- AlTaO4 (Cmc21), -3% uniaxial strain along [001]: DFT-PBE (remark: doubtful) CBM effective mass 2.27 m₀
- PbCd4Se5 (Imm2), +1.5% biaxial strain in the (010) plane: WC (remark: doubtful) CBM effective mass 0.82 m₀